DFT results

Task: estimate the SevenNet-0 (machine-learned potential) result for the (101) surface of LaMn2Si2 (I4/mmm) (3.8 Å film).
Answer: surface formation energy 1.5 J m-2

Q: What does r²SCAN+rVV10 give for a slab model of the (112̄0) surface of germanium(II) telluride (GeTe) (about 8 Å thick, with Sn for the outermost Ge)?
A: The electron affinity (EA) is 3.9 eV.